## GaN (P6$_3$mc), substitutional Zn on the Ga site at a pure-screw threading dislocation (b = c), b = [0001], line direction [0001], lowest-energy core found, one defect every 10.4 Å along the line
dielectric-dependent r2SCAN hybrid on r2SCAN geometries results
remark: the same calculation in r2SCAN missed its lab check in Si
binding energy to the dislocation (positive = attractive) for a mid-gap Fermi level, charge state +1 at the core and -1 in the bulk: 1.06 eV

## a 5-atom Pt cluster on monolayer MoTe2, lowest flat-lying form
r2SCAN+rVV10 results
minimum Pt-Pt interatomic distance in the cluster: 2.61 Å
nearest-neighbour distance to surface Te: 2.52 Å
cluster net charge from Bader analysis: -1.67 e
cluster-projected net spin moment, Hirshfeld scheme: 0.0 μ_B
metal–support adhesion energy of the whole cluster, with the free cluster held in its adsorbed shape (positive if bound): 7.63 eV

## reaction AlCpCl2* → AlCl2* + (Cp)* on Al/Cu-terminated θ-CuAl2(101)
RPBE//rev-vdW-DF2 results
reaction barrier measured from the adsorbed reactant: 0.55 eV
E$_{TS}$ − E(gas-phase reactant): 0.12 eV

## cubic AsGa, substitutional silicon on the gallium site complexed with an arsenic vacancy ($\mathrm{Si_{Ga}}$–$\mathrm{V_{As}}$), charge 0, Cs symmetry, local vibrational mode: the 2nd highest of 3
PBEsol at r2SCAN's lattice results
harmonic vibrational frequency (64-site supercell, single k-point): 314 cm⁻¹

## AlN(0001) with H background coverage around the reaction site, reaction Ga(C2H5)3(g) + NH2* → NH(Ga(C2H5)2)* + C2H6(g) (exchange with a surface group; the two bonds swap partners) at a surface Al atom, 75% H coverage of the top-layer atoms, H bonded to a neighbouring Al, lateral cell area 1.00 nm²
r2SCAN+rVV10 results
remark: the surface rearranged as it relaxed
length of the newly formed Ga-N bond in the product: 1.88 Å

## clean rutile TiO$_2$ (110) surface, ordered monolayer of the sulfonic acid C6H6O3S (R-SO3H → RSO3* + H*, R = phenyl, H* on a surface anion), grafting density 5.23 molecules/nm², 2 per simulation cell
r2SCAN+rVV10 on rev-vdW-DF2 geometries results
remark: not checked against measurements; sensitive to the slab's thickness; not every molecule is bonded to the surface; protons moved, so the layer isn't quite the equation's product
average reaction energy per adsorbate (uncoated surface and gas as reference, negative = favourable): -1.88 eV

## Al$_3$Pt$_2$ (P-3m1), freestanding 1.17-nm-thick (10-10)-oriented thin film, 10-layer slab, Al-terminated on both sides
RPBE on rescaled r2SCAN geometries results
remark: not checked against measurements
E − E$_{bulk}$ per atom (0 K, μ of excess atoms set to that of metallic Al): 0.200 eV/atom
0 K surface excess energy per nominal area with a metallic Al reservoir for off-stoichiometric atoms: 1.14 J/m^2

## amorphous In-Ga-Zn oxide (In:Ga:Zn = 1:2:1), O atom (bonded to 1 In and 2 Ga at 1.86 to 2.18 Å), defect-free, quenched sample 5
LAK on r2SCAN geometries results
remark: such values missed their lab check; a learned potential made the glass
C_Q(¹⁷O): 5.15 MHz

## aminated monoclinic HfO2(001), with 3.8 bridging NH2 and 3.8 bridging OH per nm², O atom (bonded to H and O, and to Hf of the surface) of intact adsorbed H2O2, coverage 0.95 per nm²
r2SCAN ΔSCF on r2SCAN+rVV10 geometries results
remark: its lab check passed, but had no case like this; the surface is metastable, as it has a lower form; less sure, as electrons probably drifted into a level that the hole pulls down
BE(O 1s) relative to E$_{vac}$ of the surface prior to adsorption (single-line experimental calibration): 538.70 eV
O 1s relative binding energy (substrate line set to zero): 3.99 eV
O 1s final-state shift vs. the substrate line: 1.00 eV

## H$_2$ adsorbed on the (0001) surface of Ru precovered with 3.1 Me-amd per nm², 1.59 nm² cell, Me-amd: N,N'-dimethylacetamidinate
rev-vdW-DF2 results
remark: this method missed its lab check on clean surfaces; an adsorbed state may be short-lived; it may split as it lands; the clean surface's cell may differ in width
coverage-induced change in adsorption energy from the clean surface (positive if weaker): 0.18 eV

## zinc blende AlN with Be on 4.17% of the cation sites and Sn on 4.17% of the cation sites, stress-free, one quasi-random Al44Be2Sn2N48 cell
r2SCAN+rVV10 results
remark: not checked against measurements
E − E$_{wz}$: 53.1 meV per formula unit

## 4H-CSi (P6$_3$mc), substitutional sulfur on the carbon site complexed with silicon on the carbon site ($\mathrm{S_{C}}$–$\mathrm{Si_{C}}$), 4H polytype, charge +2, C1 symmetry, local vibrational mode: the 3rd highest of 3, mainly a stretch of Si-Si, in a phonon gap
r2SCAN meta-GGA results
remark: its lab check passed, but had no case like this
harmonic wavenumber ν̃: 652 cm⁻¹
harmonic wavenumber for ²⁸Si → ³⁰Si isotopic substitution at the Si atom of the defect: 645 cm⁻¹
harmonic vibrational wavenumber of the ³⁰Si-substituted defect (³⁰Si for ²⁸Si at one Si atom 2.15 Å from the defect's Si): 646 cm⁻¹

## a shorted capacitor of polar (Pca21) Hf0.5Zr0.5O2 (111) between Rh(111) electrodes, 6 cation planes thick, ordered alloy, fcc Rh strained to fit the film, abrupt single-domain model, polarization counted from cubic fluorite, with 1/2 O removed and 1/2 N added for each outermost cation at its top interface, polarized away from the top interface
r2SCAN+rVV10 results
remark: not checked against measurements
Δ(E$_{CBM}$ − E$_F$) at the top interface relative to the stoichiometric termination: -0.20 eV

## amorphous Ga-Zn mixed oxide with a molar Ga-to-Zn ratio of 1:5, O atom (bonded to 1 Ga and 3 Zn; 2.89 Å from the defect) at an O vacancy holding one H (charge +1; as H on metal; the missing O was bonded to 5 Zn; nearest metals Zn at 2.1 Å, Zn at 2.1 Å, Zn at 2.4 Å, Zn at 2.4 Å and Zn at 2.8 Å)
r2SCAN meta-GGA results
remark: not checked against measurements; a learned potential made the glass; without the cell's charged background, about 0.2 eV higher per unit of positive charge; with the core hole its sign may differ
initial-state O 1s core-level binding energy shift relative to the O average in the defect-free film: 0.81 eV
O 1s binding energy shift without final-state effects, relative to the same atom in the absence of the defect: 0.39 eV

## amorphous Ga-Zn mixed oxide with a molar Ga-to-Zn ratio of 1:2, Zn atom (bonded to 4 O; 3.53 Å from the defect) at an O vacancy holding one H (charge -1; as H on metal; the missing O was bonded to 4 Zn; nearest metals Zn at 1.8 Å, Zn at 1.8 Å, Zn at 2.0 Å, Zn at 2.2 Å and Ga at 3.1 Å)
LAK on r2SCAN geometries results
remark: such values missed their lab check; a learned potential made the glass; it may ionize in a larger cell; metals trap two of the electrons, and in HSE06 such forms are almost never as stable as charge +1
zinc-67 quadrupolar coupling C_Q: -19.9 MHz

## initially bare Cu(110), then modified (added Br: 2.8 per nm²), recoil ejection of Br from the surface, kick along the outward normal to the Br atom, which has 2 Br-Cu bonds to the surface and is outermost, 0.72 nm² cell at 0 K
r2SCAN meta-GGA results
remark: this method missed its lab check on differences between elements' cohesive energies
energy to remove a neutral Br atom to infinity without relaxation: 3.43 eV

## α-cristobalite SiO2(101) with 4.9 single silanols per nm², band of the Si-O stretch of OH bonded to Hf and Si (mixed with the torsion of OH bonded to Si; 2 modes per cell) at the reacting site before the step Hf-O-H* + SiH(NMe2)3 → Hf-O-SiH(NMe2)2* + HNMe2 (earlier: HfCl4 binds at O-H and loses Cl as HCl, then H2O replaces the grafted group's Cl with OH, releasing HCl (three times)), 1.6 nm² cell
rev-vdW-DF2 results
remark: not checked against measurements
infrared intensity per cell for polarization perpendicular to the surface: 29 km/mol

## rutile GeO2 (P42/mnm), Hg on Ge's site, charge +1, spin 1/2, about D2h symmetry, nucleus: Ge with 6 O at 1.84 to 1.92 Å, 2.96 Å from the atom with the most spin, mean of 2 alike
HSE06 hybrid DFT results
remark: the isotropic part lacks core polarization
⁷³Ge principal hyperfine coupling constant of smallest magnitude: 2.36 MHz
principal HFCC A(⁷³Ge), intermediate in magnitude: 2.46 MHz
largest-magnitude principal value of the ⁷³Ge hyperfine tensor: 2.48 MHz

## subsurface interstitial N under the Si/Ti-terminated Ti5Si3(0001) surface, the most weakly bound atom of an adsorbed layer of 10.4 N atoms/nm² (5 per cell), with the others left on the surface, most stable site 2.15 to 4.3 Å deep
rev-vdW-DF2 results
remark: this method missed its lab check on pure metals; metastable, as a structure with one of the layer's atoms under the surface lies lower; reference state: metastable, as a structure with one of the layer's atoms under the surface lies lower
energy difference ΔE with respect to N at the surface adsorption site: -3.62 eV

## O-site vacancy in amorphous quaternary In–Ga–Sn–O, In:Ga:Sn = 4:1:1, 4-site average, 3 In around the O site, Fermi level at the CBM, chemical potential from ½O$_2$
HSE06 hybrid DFT results
remark: a learned potential made the glass; not checked against measurements; some of its traps are shallow in r2SCAN, and may ionise in a larger cell
defect formation energy, q = 0: 3.40 eV

## diffusion of the pair of substitutional As and a vacancy on Si sites along the (211) twin boundary in C11b MoSi2
RPBE results
remark: not checked against measurements
activation energy for migration along [1-20]: 1.39 eV
activation energy for migration along [21-5]: 1.39 eV
lowest activation energy for migration along the boundary minus that in the bulk: 0.57 eV

## Y–O bond cleavage in the yttrium silicate cluster model Y(OH)$_2$(H$_2$O)–OSi(OH)$_3$ by aqueous H$_2$O$_2$ with the reagent's O–O bond left intact, extra explicit waters: 3, etchant: 1 M, path: new group binds to the metal first
ωB97M-V/C-PCM//B3LYP-D4 results
remark: this method missed its lab check; the change with temperature is unreliable; the metal has fewer neighbors than in many solids, so may react far more easily than its film; the metal may hold too few waters; ωB97M-V's barriers on metals are below measured ones; forms with a further bridge, which can be much lower, were left out
log10 of the Eyring rate constant per bond (s⁻¹) at 80 °C and 1 M etchant: 7.0

## adsorbed Si$_2$H$_6$ on the silicon-terminated (111) surface of NiSi$_2$ already bearing 1.7 PF$_3$ per square nanometer, lateral cell area: 1.15 nm²
RPBE//rev-vdW-DF2 results
remark: the same calculation in rev-vdW-DF2 missed its lab check on clean surfaces
energy of adsorption (negative = exothermic): 0.20 eV
coverage-induced change in adsorption energy from the clean surface (positive if weaker): 0.00 eV

## CNTi$_2$ (I4$_1$/amd), cadmium interstitial migration, ordered phase of the alloy
r2SCAN meta-GGA results
Bader charge of Cd in the lowest-energy configuration: -0.11 e
local magnetic moment on Cd in the most stable configuration: 0 μ_B
ground-state relaxation volume: 27.4 Å^3
nearest cadmium-nitrogen separation in the lowest-energy state: 2.11 Å
nearest cadmium-titanium separation in the lowest-energy state: 2.41 Å